Calculated properties

Task: estimate the PBEsol on r2SCAN geometries result for Ge diffusion via vacancies in titanium diboride (TiB$_2$) (space group P6/mmm) (on Ti's site, paired with a vacancy of Ti, rich limits set by the pure elements or spontaneous vacancies, ignoring other compounds) (remark: the same calculation in r2SCAN missed its lab check; may not be converged with the cell's size; diffusion in real samples may be far faster).
Answer: E$_a$ for diffusion, equilibrium c$_v$, Ti-rich 9.90 eV and E$_a$ for diffusion, equilibrium c$_v$, B-rich 6.51 eV

Task: estimate the HSE06 on r2SCAN geometries result for an O atom (bonded to 1 In and 2 Ga; 3.86 Å from the defect) at interstitial H (charge -1; as H on metal; nearest metals Ga at 1.5 Å, Ga at 2.7 Å, Ga at 2.9 Å, In at 3.2 Å and Ga at 3.3 Å) in amorphous In-Ga-O with In:Ga = 1:5 (remark: such values missed their lab check; a learned potential made the glass; usually not the lowest form at this charge; includes a lasting rearrangement of the glass).
Answer: NQCC C_Q for ¹⁷O 4.07 MHz

Q: What does HSE06 on r2SCAN geometries give for an In atom (bonded to 5 O; to 6 O without the defect; 3.96 Å from the defect) at an O vacancy with one H 4.0 Å away (charge -1; as H on metal; the missing O was bonded to 2 In and 1 Ga; the metals nearest to the vacant site are Zn at 1.7 Å, In at 2.0 Å, In at 2.5 Å, Zn at 3.0 Å and Ga at 3.5 Å) in melt-quenched amorphous InGaZnO$_4$ (quench rate 270 K/ps) (remark: such values missed their lab check, which had only other elements; a learned potential made the glass; it may ionize in a larger cell; metals trap two of the electrons, and in HSE06 such forms are almost never as stable as charge +1)?
A: The quadrupole coupling constant C_Q of ¹¹⁵In is -114 MHz.

Task: estimate the PBEsol on HSE06 geometries result for the Hf–Hf complex ($\mathrm{Hf_{La}}$–$\mathrm{Hf_{La}}$) in hexagonal lanthanum(III) oxide (charge +1, spin 1/2, about C1 symmetry, nucleus: La with 7 O at 2.38 to 3.04 Å, 3.48 Å from the atom with the most spin, mean of 2 alike) (remark: this charge is never the stable one).
Answer: spin-up minus spin-down electron count in the atom's Voronoi cell 0.104 electrons

Q: What does PBEsol on rescaled r2SCAN geometries give for the substitutional Mn-Cl pair (both on Cu sites) in copper (Cu) (space group Fm-3m) (108-site supercell, 2.45 Å apart, on lattice sites 2.53 Å apart, sharing 4 host neighbours) (remark: the same calculation in r2SCAN missed its lab check on indium's pairs in Cu and Ag)?
A: The binding energy of the complex (positive if association is favoured) is 0.062 eV.

Task: estimate the ωB97M-V//ωB97X-D3(BJ) result for the gas-phase dissociative ionization e⁻ + BMe2(hfac) → BMe2⁺ + hfac + 2 e⁻ (hfac: hexafluoroacetylacetonato) (remark: not checked against measurements).
Answer: minimum energy thermochemically required for the reaction at 0 K 11.54 eV

Task: estimate the HSE06 hybrid DFT result for substitutional Se on the O site ($\mathrm{Se_{O}}$) in monoclinic zirconium oxide (space group P2$_1$/c) (on the O site with 3 Zr neighbours at a mean 2.09 Å, net spin 0 μB at charge +2 and 1 μB at charge +1, in a metastable form at charge +2) (remark: it has rearranged away from the named sites; one charge is never the lowest (negative U)).
Answer: mass-weighted lattice relaxation ΔQ between the +2 and +1 charge states 4.78 amu^½ Å and maximum ionic displacement between the +2 and +1 charge states 0.41 Å

Q: What does TASK give for C on Si's site near the interface of SiO2 on 4H-SiC(1-100) (1.3 Å into the 4H-SiC from interface 2, at a site bonded to 3 C + 1 O) (remark: one site in one model; the same calculation in HSE06 missed its lab check)?
A: The U_eff = E(q+1) + E(q−1) − 2E(q) at q = 0 is 4.16 eV and the U_eff = E(q+1) + E(q−1) − 2E(q) at q = -1 is -0.84 eV.

Q: What does PBEsol on r2SCAN geometries give for one impact of a neutral 50 eV Ar atom on reconstructed adsorbate-free β-Si$_3$N$_4$(0001) (incident along the normal, on a line that passes 0.67 Å from N 0.5 Å below the top and 1.64 Å from Si 0.9 Å below the top, slab at 0 K) (remark: not checked against measurements; one trajectory, not a mean)?
A: The post-impact energy of the relaxed slab and all species leaving it, kinetic energy excluded, with respect to the original slab and the isolated projectile is 4.41 eV.

Q: What does ωB97M-V//r2SCAN+rVV10 give for the etch step SF4(g) → F (on 1 Ni) + SF3 (on 2 Ni and 1 O), with the surface's Ni-O parted (SF4 breaking its S-F bond) on bare NiO(100) (1.38 nm² cell) (remark: not checked against measurements; no Hubbard U; the path starts from an adduct; the saddle covers only a later part of the step)?
A: The activation energy from the adsorbed state is 0.62 eV, the transition-state energy relative to the separated reactants is -0.25 eV and the overall activation barrier (maximum energy increase from any state to a subsequent one) is 0.62 eV.

Task: estimate the DFT (PBEsol) result for an unsupported Ø 1 nm nanowire with [100] axial orientation, made of nickel (Ni) (space group Fm-3m) (26 atoms per repeat) (remark: a lower magnetic state may have been missed).
Answer: max. site magnetic moment 0.78 Bohr magnetons, minimum local magnetic moment (negative if antiparallel to the largest) 0.65 Bohr magnetons and signed sum of atomic magnetic moments in the 26-atom cell 18.20 Bohr magnetons

Task: estimate the unimolecular rate theory on ωB97M(2)//PBE0-D3(BJ) result for gaseous cyclo[C(CH2CH3)(SiCl3)CHCHCHCH] (10 Pa in 100 Pa of N2) (remark: the same calculation in ωB97M-V missed its lab check on main-group rates; faster routes may be missing).
Answer: log k upper limit (base 10, k in s⁻¹) for total one-step unimolecular decomposition at 400 °C -2.7

Q: What does LAK on r2SCAN geometries give for an O atom (bonded to 2 In and 1 Ga at 1.86 to 2.09 Å) in amorphous multicomponent oxide with In, Ga and Zn cations in a mole ratio of 1:2:1 (defect-free, quenched sample 8) (remark: such values missed their lab check; a learned potential made the glass; the sign means little, as η is near 1)?
A: The NQCC C_Q for ¹⁷O is -4.55 MHz.

Q: What does r2SCAN+rVV10 give for a surface Si atom (bonded to 3 C, and to Cl of the adsorbate; 0.1 Å below the adsorbate-free surface's top heavy atom; one of 2 alike) beside reacted SiH2Cl2 (split into ClH2Si (on C and Si) and Cl (on Si)) on clean 4H-SiC(11-20) surface (coverage 0.93 per nm²) (remark: other products may be lower)?
A: The min. Si-C bond distance is 1.76 Å, the longest Si-C bond distance is 1.88 Å and the substrate–adsorbate bond distance d(Si–Cl) is 2.36 Å.

Q: What does HSE06 on r2SCAN geometries give for an extra Mg atom in amorphous silicon oxycarbide with 9% C and no H (mean over cells' lowest sites) (remark: not checked against measurements; the glass is a bond-switching model; a charge between them is left out, as it didn't stay on the guest)?
A: The (2+/0) defect level above the top of the valence band is 3.00 eV.

Task: estimate the PBE0-D3(BJ)//ωB97X-D3(BJ) result for the product complex of the gas-phase reaction Hf(CH3O)(MeCp)2(CH3) + SiH(NH2)3 → HfH(MeCp)2(CH3) + Si(NH2)3(OCH3) (singlet; second reactant: a molecular model of a hydride on nitride; surface modeled: silicon nitride) (remark: not checked against measurements).
Answer: 298 K enthalpy referenced to the isolated reactants -3.4 kJ mol⁻¹

Task: estimate the HSE06 ΔSCF on r2SCAN geometries result for interstitial H in zinc-blende ZnS (space group F-43m) (charge -1, atom: Zn with 1 H at 1.78 Å, 4 S at 2.35 to 2.67 Å and 1 Zn at 2.99 Å, 1.8 Å from the defect) (remark: such values missed their lab check, which had only other elements).
Answer: Zn 2p core-level shift relative to the perfect crystal -0.85 eV

Q: What does r2SCAN on HSE06 geometries give for the Al–B complex ($\mathrm{Al_{C}}$–$\mathrm{B_{C}}$) in cubic diamond (carbon) (charge +1, spin 1/2, about Cs symmetry, nucleus: B with 3 C at 1.53 Å and 1 Al at 1.92 Å, part of the defect, 3.13 Å from the atom with the most spin) (remark: probably depends on the cell's size)?
A: The nuclear quadrupole coupling constant of ¹¹B is 4.17 MHz and the spin-up minus spin-down electron count in the atom's Voronoi cell is 0.004 electrons.

Task: estimate the LAK on r2SCAN geometries result for GaP (F-43m) with Be on 6.25% of the Ga sites (1.5×10²¹ cm⁻³) (periodic array of neutral dopants, at the undoped r2SCAN lattice, no spin-orbit coupling) (remark: not checked against measurements).
Answer: doped-to-undoped band velocity ratio at the Fermi surface, corrected for supercell band folding 0.98, spectral weight of the unfolded band at the Fermi surface 97 %, site-projected band weight on Be (Fermi surface) 1.7 % and contribution of the replaced host atom to the band at the Fermi surface before doping 1.7 %

Task: estimate the transition-state theory on r2SCAN+rVV10 result for a single Nb adatom on bare TiC(100) (remark: this method missed its lab check on barriers).
Answer: single-path hopping rate in the most favourable direction at 25 °C 0.19 s⁻¹, single-path hopping rate in the most favourable direction at 100 °C 110 s⁻¹, single-path hopping rate in the most favourable direction at 250 °C 170000 s⁻¹ and single-path hopping rate in the most favourable direction at 400 °C 1e+07 s⁻¹

Q: What does harmonic transition-state theory on RPBE//rev-vdW-DF2 give for Si$_2$H$_6$* dissociation to 2 SiH$_3$* on the Si termination of NbSi$_2$(10-12), precovered with 13.7 Si per nm² (1.53 nm² cell) (remark: the layer has a lower arrangement that the search missed; the reactant is unbound in this method, so this means little)?
A: The decadic logarithm of the forward rate coefficient in s⁻¹ at 200 °C is -0.3, the decadic logarithm of the forward rate coefficient in s⁻¹ at 300 °C is 1.8 and the decadic logarithm of the forward rate coefficient in s⁻¹ at 400 °C is 3.2.

Task: estimate the r2SCAN molecular dynamics result for the Sb primary knock-on atom (PKA) in antimony tritelluride (Sb$_2$Te$_3$) (tetradymite structure, bonded to 6 Te, 140-atom cell at 0 K, at r2SCAN+rVV10's lattice, kicked about 3° off the line of one of its bonds, away from that neighbour, 3° from pointing at a bonded neighbour, 127° from the c axis, on a line that passes 0.2 Å from the Te atom 3.2 Å ahead, one trajectory after a recoil of 22.6 eV).
Answer: time of maximum potential energy 302.4 fs, displacement of the primary knock-on atom from its lattice site at maximum potential energy 0.07 Å, shortest Sb-Sb interatomic distance in the supercell during the trajectory 2.62 Å, d$_{min}$(Sb–Te) reached in the cell 1.89 Å and shortest Te-Te interatomic distance in the supercell during the trajectory 2.05 Å

Q: What does HSE06 hybrid DFT give for Al_Ga near the interface of pseudomorphic Al$_{0.25}$Ga$_{0.75}$N on GaN(0001) (3.6 Å into the GaN from interface 1, the Ga face, (0001), of GaN against Al0.25Ga0.75N, at a site bonded to 4 N) (remark: one site in one model)?
A: The total spin magnetisation in charge state 0 is 0.00 Bohr magnetons, the nearest-neighbor distance of the Al atom, to N, charge state 0 is 1.895 Å and the intrinsic atomic orbital (IAO) partial charge of Al in charge state 0 is 1.08 e.

Q: What does HSE06 hybrid DFT give for interstitial oxygen in amorphous indium zinc oxide (In:Zn = 1:1) (at a site where it rests at charge 0 as a peroxide ion, with O bonded to In at 2.19 Å, In at 2.23 Å, In at 2.30 Å, and O bonded to Zn at 1.99 Å, In at 2.27 Å) (remark: a learned potential made the glass; not checked against measurements, and a related check on crystals missed; a single hole may be bound too weakly; one site in one model; includes a lasting rearrangement of the glass)?
A: The (1-/2-) defect level above the top of the valence band is 0.63 eV.

Task: estimate the r2SCAN+rVV10 result for a surface O atom (bonded to 3 Hf, and to Hf of the adsorbate; 1.0 Å below the adsorbate-free surface's top heavy atom) beside the adsorbed product of the step O-H* + O-Hf(OtBu)3* → (O)2Hf(OtBu)2* + tBuOH (earlier: Hf(OtBu)4 binds at O-H and loses OtBu as tBuOH) on hydroxylated m-HfO$_2$(-111) with terminal and bridging OH coverages of 2.3 and 2.3 nm⁻² (coverage 0.76 per nm²) (remark: the product may have lower forms).
Answer: min. O-Hf bond distance 2.11 Å, longest O-Hf bond distance 2.37 Å and substrate–adsorbate bond distance d(O–Hf) 2.28 Å

Q: What does TASK on r2SCAN geometries give for F-43m GaSb containing 2.7×10²⁰ cm⁻³ of Cd_Ga defects (1.56% of Ga sites) (periodic array of neutral dopants, at the undoped r2SCAN+rVV10 lattice, no spin-orbit coupling) (remark: not checked against measurements)?
A: The doping-induced valence band edge shift (aligned at the host cores) is 0.061 eV, the Bloch character retained by the valence band edge is 95 %, the cadmium character of the valence band edge is 1.3 %, the dopant-induced CB edge shift (host-core reference) is 0.022 eV, the spectral weight P$_{Km}$(k) of the conduction band edge state is 97 % and the percentage contribution of cadmium to the conduction band minimum (CBM) is 0.1 %.

Q: What does LC-ωPBE-D3(BJ)/SMD//B3LYP-D4 with no outer waters give for [MoO(OH)$_3$(H$_2$O)](aq) + C$_2$H$_4$O$_2$ ⇌ [MoO(C$_2$H$_3$O$_2$)(OH)$_2$(H$_2$O)$_2$](aq) (ligand, in any protonation state: acetate) (remark: not checked against measurements, and ωB97M-V/SMD's mean absolute error on binding constants is 9.3 log units)?
A: The common logarithm of the reaction equilibrium constant at 25 °C is -0.4.

Task: estimate the PBEsol on HSE06 geometries result for the S–Si complex ($\mathrm{S_{N}}$–$\mathrm{Si_{Al}}$) in wurtzite aluminium nitride (charge +1, spin 1/2, about Cs symmetry, nucleus: Al with 4 N at 1.88 to 1.94 Å, 2.65 Å from the atom with the most spin, mean of 2 alike) (remark: the isotropic part lacks core polarization).
Answer: isotropic ²⁷Al HFCC -3.65 MHz and b(²⁷Al) = (A$_∥$ − A$_{iso}$)/2 5.25 MHz

Task: estimate the LAK ΔSCF on r2SCAN geometries result for an O atom (neighbours Zn at 1.99 Å (which has 5 O), In at 2.18 Å (5 O), In at 2.24 Å (5 O), In at 2.26 Å (6 O)) in amorphous multicomponent oxide with In, Ga and Zn cations in a mole ratio of 2:1:2 (defect-free, quenched sample 6) (remark: not checked against measurements; a learned potential made the glass).
Answer: ΔBE(O 1s) relative to the O mean in the defect-free film -0.11 eV

Task: estimate the r2SCAN+rVV10 result for the etch step CH3F(g) → CH3 (on 1 O) + F (on 2 Sr), with the surface's Ti-O parted (CH3F breaking its C-F bond) on bare tetragonal SrTiO3(001), SrO-ended (1.21 nm² cell).
Answer: fluorine-carbon distance in the transition-state geometry, for the bond that breaks 1.87 Å and minimum possible magnitude of the TS imaginary frequency 591 cm⁻¹

Q: What does optB88-vdW//rev-vdW-DF2 give for the surface dissociation step CH$_3$CHCH$_2$* + * → CH$_2$CHCH$_2$* + H* on N/Ti-terminated TiN(100) (remark: not checked against measurements)?
A: The reaction energy for separately adsorbed reactants and products is 0.33 eV.

Task: estimate the optB88-vdW//rev-vdW-DF2 result for the reaction Co(acac)3* → Co(CH3C(O)CHC(CH2)O)(acac)2* + H* on Co/Si-terminated CoSi(100) precovered with 1.3 acac per nm² (1.56 nm² cell, acac: acetylacetonate) (remark: the same calculation in rev-vdW-DF2 missed its lab check on clean surfaces' barriers; it binds differently on the clean surface).
Answer: ΔΔE_TS (covered − clean, each vs. gas phase) 1.14 eV